First-principles data

HSE06+D3 run on Ag2InGaTe2Se2 (C2, monoclinic) finished: calculated E_gap = 1.2 eV
r²SCAN run on Mn10Pb3Sn3 (P-62m, hexagonal) finished: maximum on-site magnetic moment = 4.13 Bohr magnetons, magnetization = 1.45 T, magnitude of the spin polarization at the Fermi level = 26 %, energy gain of the FM state over the most stable alternative spin configuration = 5 meV per magnetic atom
r²SCAN+rVV10 run on hexagonal Gd2O2S finished: bulk modulus = 125 GPa
band alignment in G0W0 (on r²SCAN's bands) run on monoclinic Sr2SiO4(001) surface (remark: about 1.3 eV more on a face of like energy) finished: ionisation energy of the most stable surface (G₀W₀) = 6.19 eV, EA (G0W0) = -1.39 eV
r²SCAN+rVV10 run on Hg2CdZnS4(102) surface (I-42m, tetragonal) finished: ionisation potential from a semi-local functional = 5.98 eV, electron affinity χ from a semilocal functional = 5.18 eV
r²SCAN+rVV10 run on CdVO3Cl (Pnma) finished: formation energy from the elements = -2.1 eV atom⁻¹
r²SCAN run on Ag3ZnIn3 (R-3) finished: bulk modulus = 67 GPa
r²SCAN run on ZnSc4N3(10-12) surface (P63/mmc, hexagonal) finished: E_vac − E_F = 3.0 eV
r²SCANh run on Zn16Ta7SbN24 (Pm, monoclinic) finished: V/N = 13 Å³/atom
r²SCAN run on CaHfIr (P4/nmm) finished: shear modulus μ = 18 GPa, E-modulus = 49 GPa
the study of doping limits (r²SCAN+rVV10, against HSE06's band edges) run on MgCdTe2 (R3m, rhombohedral) finished: upper limit of the Fermi level under n-type doping, measured down from the CBM = -0.03 eV, p-type dopability limit above the valence band edge = 0.07 eV
r²SCAN run on SrPbBi2TiNb2O12 (I4mm, tetragonal) finished: electronic dielectric permittivity ε_el (r2SCAN meta-GGA) = 6.21
r²SCAN run on La16RuPd31B32C16 (I-42m, tetragonal) finished: density ρ = 7.93 g cm⁻³, decomposition energy (negative if stable) = 26 meV per atom, cohesive energy of the solid = 5.96 eV atom⁻¹, DOS at the Fermi level = 0.36 per eV per atom
r²SCAN run on TiTaGe (P4/nmm) finished: formation energy from the elements = -0.5 eV atom⁻¹
r²SCAN run on Ge5Te6(13-1) surface (C2, monoclinic) (remark: may be polar) finished: surface energy per unit area = 0.2 J/m^2
r²SCAN+rVV10 run on KHgBr3 (C2/c) finished: density ρ = 4.70 g cm⁻³, decomposition energy (negative if stable) = 43 meV per atom, cohesive energy of the solid = 2.31 eV atom⁻¹
r²SCAN run on ZrNb2Tc (Immm), (114) surface finished: E_vac − E_F = 3.8 eV
r²SCAN run on Y2MgS4 (Pnma) finished: magnetic moment per atom = 0.0 Bohr magnetons per atom
r²SCAN run on IrSb6O12 (R-3, rhombohedral) finished: V/N = 16 Å³/atom
HSE06 run on Ag2CdGeTe2S2 (C2) finished: calculated E_gap = 1.1 eV
r²SCAN run on NiIr16Si15 (Cm) finished: formation energy from the elements = -0.7 eV atom⁻¹
r²SCAN run on Li24Nb7TcO32 (Cm, monoclinic) finished: formation energy from the elements = -2.5 eV atom⁻¹
B3LYP run on Sr2Ge (Fm-3m), no spin finished: calculated E_gap = 1.3 eV
r²SCAN run on Hf7Zr8ReO32 (I-42m) (remark: the magnetic order is undecided) finished: maximum on-site magnetic moment = 0.48 Bohr magnetons, magnetization = 0.02 T, energy gain of the FM state over the most stable alternative spin configuration = 0.0 meV per magnetic atom